First-principles data

Compound & Symmetry & Method & Formation energy per atom [eV/atom] \\
\hline
BaPdAg2In & Imm2 & DFT-r2SCAN & -0.36 \\
BaFeP2O7 & P21/c & r2SCAN+U & -2.69 \\